formula, symmetry, system, functional, calculated band gap [eV]
MgSnZnSe3, P3m1, -, WC, 0.0
V-Ir-Rh compound V2IrRh, Cmmm, -, hybrid DFT (HSE06), 0.0
Ga5N2PSb2, R3m, at 10 GPa, BEEF-vdW, 0.0
ZrSnSSe3, Cm, ε_biax = +0.8% in the (100) plane, DFT-LDA, 0.0
B2 PdAl, Pm-3m, ε_biax = -0.8% in the (001) plane, LAK, 0.0
ThCu2Sb2 (thorium copper antimonide), P-3m1, ε_biax = +1.5% in the (0001) plane, hybrid DFT (HSE06), 0.0
La-Au compound LaAu5, P6/mmm, -, hybrid DFT (HSE06), 0.0
Hf-Pd-Ni-Ga compound HfPdNiGa, F-43m, using the TiPdNiGa cell parameters, DFT (r2SCAN), 0.0
V6TeSe, P3, at 12 GPa, DFT-LDA, 0.0
Na3ScCl6 (sodium scandium chloride), R-3, -, hybrid DFT (HSE06), 5.8
PbZrTi2O7 (lead zirconium titanium oxide), P21/m, -, DFT (r2SCAN), 2.4
Hf-Mn-Ga compound HfMn2Ga5, I4/mmm, (101)-layered antiferromagnetic order, DFT (PBEsol), 0.0
InGa3SbAs3, P3m1, -, M06, 0.7
HfZr2VN4, Cm, -0.75% uniaxial strain along [100], hybrid DFT (HSE06), 0.0
LaFeSe3 (lanthanum iron selenide), Pnma, ISPIN = 1, DFT (r2SCAN), 0.0
HfTi5Sn4, P4/m, -0.75% biaxial strain in the (001) plane, r2SCAN-L, 0.0